compound	system	theory	remark	result
otherwise hydrogen-covered silicon (001)-(2×1) surface with SB steps in the rebonded configuration	reaction PH3(g) → PH2* + H* (dissociative adsorption) at the two atoms of the upper terrace's last dimer (bare Si and bare Si), surface cell area 4.73 nm²	transition-state theory on HSE06-D3(BJ)//r2SCAN+rVV10 with a CCSD(T) cluster correction	r2SCAN+rVV10 missed its lab check on barriers	log₁₀ of the rate of crossing the barrier from the gas, per free site, in s⁻¹, at p = 1 Torr and T = 400 °C 2.5; log₁₀ of the rate of crossing the barrier from the gas, per free site, in s⁻¹, at p = 1 Torr and T = 600 °C 2.5; log₁₀ of the rate of crossing the barrier from the gas, per free site, in s⁻¹, at p = 1 Torr and T = 800 °C 2.5; log₁₀ of the rate of crossing the barrier from the gas, per free site, in s⁻¹, at p = 1 Torr and T = 1000 °C 2.6; log10 of the rate constant in s⁻¹ from the adsorbed state at 400 °C 7.8; log10 of the rate constant in s⁻¹ from the adsorbed state at 600 °C 8.9
antipolar orthorhombic (Pbca) ZrO2 doped with 3.12 cat.% Ca, charge-compensated by oxygen vacancies on 1.56% of the O sites	in-plane cell vectors of the polar phase's (111) plane scaled by +2% biaxial strain, own orientation of lowest energy, one special quasi-random Zr31CaO63 cell	PBEsol	not checked against measurements	theoretical energy gap (counting any defect levels) 3.60 eV
bare TiN(100)	reaction Ru(PhEt)(Et-chd) → Ru(PhEt)* + Et-chd* (Ru(PhEt)(Et-chd) = (1-ethyl-1,4-cyclohexadiene)(ethylbenzene)ruthenium) at a full inhibitor layer of acetic acid (bound by AcOH → C2H3O2* + ½ H2; 5.6 per nm²), less one molecule per cell,, 1.78 nm² cell	r2SCAN+rVV10	not checked against measurements; a spectator ligand has slipped on or left its metal; from a constrained structure, not a true saddle	energy of the transition state with respect to the separated reactants 2.05 eV; Ea from the adsorbed state 3.20 eV; TS energy on the inhibited surface relative to that on the uninhibited surface, each at its best site 1.95 eV
non-crystalline InGaZnO4 formed by cooling at 3 kelvin per picosecond	In atom (neighbours O at 2.04, 2.14, 2.28, 2.41 and 2.58 Å; H at 1.78 Å; nearest metal In at 3.14 Å; 1.78 Å from the defect) at an O vacancy holding one H (charge -1; as H on metal; the missing O was bonded to 2 In and 1 Zn; nearest metals Zn at 1.4 Å, Ga at 1.5 Å, In at 2.4 Å, Zn at 2.9 Å and Zn at 3.5 Å)	LAK on r2SCAN geometries	such values missed their lab check, which had only other elements; a learned potential made the glass; metals trap two of the electrons, and in HSE06 such forms are almost never as stable as charge +1	¹¹⁵In NQCC (C_Q) -325 MHz; electric field gradient asymmetry parameter 0.81
MoH2F2 + F⁻ channel of DEA to gaseous MoH2F3	-	r2SCAN-D4//ωB97X-D3(BJ)	not checked against measurements; a ground state's spin is unsure	minimum energy thermochemically required for the reaction at 0 K 1.21 eV
gaseous Te(NMe2)(OH)	name: (dimethylamido)(hydroxo)tellurium	ωB97M-V without VV10//ωB97X-D3(BJ)	not checked against measurements	mean static electronic polarisability 11.8 Å^3
clean Cu(111) surface	one impact of a neutral 25 eV Ar atom, incident along the normal, aimed at a point 0.1 Å from the middle of the widest gap between the top atoms, on a line that passes 1.36 Å from Cu at the top and 1.47 Å from Cu at the top, slab at 0 K, at the moment of the greatest force on the projectile	r2SCAN+rVV10 on r2SCAN geometries	not checked against measurements; one trajectory, not a mean	potential energy change ΔE_pot from the resting slab and far-off projectile 12.91 eV
the aqueous oxidation of the Si-Ge bond of SiH(GeH3)(OH)-GeH3 (a cluster model of SiGe) by peracetic acid	3 further explicit waters, etchant at 1 mol/L, multistep oxidation	ωB97M-V/SMD//B3LYP-D4	this method missed its lab check; in ωB97M-V/SMD it lies below a neighboring minimum, so is no barrier from that side	Gibbs activation energy ΔG‡ of TS1 measured from the separate reactants (2 H transfers with formation of the Si-O bond, 25 °C) 68.9 kJ/mol; free energy of the second transition state (2 hydrogen transfers) with respect to the isolated reactants at 25 °C 65.0 kJ/mol